First-principles data

The (10-10) surface plane of Fe₂Si (diiron silicide) (P-3m1) (slab thickness = 10.1 Å) was studied in MACE-MPA-0 (machine-learned potential), where its surface energy equals 2.27 J/m². NiCo₂Si₆(100) (Immm) (slab thickness = 3.8 Å) was studied in DFT (LDA) (remark: doubtful: it includes the strain energy of another functional's geometry), where its surface energy equals 1.94 J/m².